Calculations on S3SeWZr (P3m1, No. 156) with SCAN+rVV10 yield a D(E) averaged from about 0.2 eV below to about 0.2 eV above EF of 0.268 states/eV per atom.
With r2SCAN+D4, we obtain for CuLa4Mg (P4/mmm, No. 123) (remark: doubtful) a D(E) averaged from about 0.2 eV below to about 0.2 eV above EF of 1.160 states/eV per atom.